B3LYP-D4/C-PCM with no outer waters run on [Zn(C3H3O4)(H2O)5]⁺ cation in water, octahedral, singlet, ligand bound by 1 carboxyl O, protonated at carboxyl O; ligand, in any protonation state: malonate finished: bond length from Zn to the ligand's carboxyl O = 2.061 Å, shortest bond length from Zn to water = 2.126 Å, longest bond length from Zn to water = 2.152 Å
B3LYP-D4/C-PCM with no outer waters run on [Zn(CHO2)(H2O)5]⁺ cation in water, octahedral, singlet, ligand bound by 1 carboxyl O; ligand, in any protonation state: formate finished: bond length from Zn to the ligand's carboxyl O = 2.060 Å, shortest bond length from Zn to water = 2.121 Å, longest bond length from Zn to water = 2.158 Å
B3LYP-D4/C-PCM with no outer waters run on aqueous [Zn(C3H6NO2)(H2O)4]⁺, octahedral, singlet, ligand bound by 1 amine N and 1 carboxyl O; ligand, in any protonation state: L-alaninate finished: bond length from Zn to the ligand's carboxyl O = 2.067 Å, bond length from Zn to the ligand's amine N = 2.108 Å, shortest bond length from Zn to water = 2.146 Å, longest bond length from Zn to water = 2.205 Å
B3LYP-D4/C-PCM with no outer waters run on aqueous [Zn(C2H3O2)(OH)(H2O)3], trigonal bipyramidal, singlet, ligand bound by 1 carboxyl O; ligand, in any protonation state: acetate finished: bond length from Zn to the ligand's carboxyl O = 2.009 Å, bond length from Zn to hydroxide = 1.907 Å, shortest bond length from Zn to water = 2.095 Å, longest bond length from Zn to water = 2.256 Å